Q: What does DD-RSH-CAM give for Hf1 O4 Si1 in F-43m, No. 216 (+2.4% axial strain in the [110] direction)?
A: The calculated smallest direct gap is 9.467 eV.

Task: estimate the hybrid DFT (HSE06) result for P4 Sn3 in P-43m, No. 215 ((111) plane strained biaxially by +1.6%).
Answer: calculated smallest direct gap 1.467 eV, median energy of the optical transitions 4.458 eV, energy relative to the unstrained cell 4.436 meV/atom and mean in-plane stress, positive in tension 1.749 GPa

Task: estimate the rVV10 result for Be1 Mg3 N2 O1 in P4/mmm, No. 123.
Answer: calculated smallest direct gap 1.389 eV

Task: estimate the PBEsol+SOC result for Be1 Mn1 S2 in I-42d, No. 122 (at 4.5 GPa).
Answer: calculated smallest direct gap 1.702 eV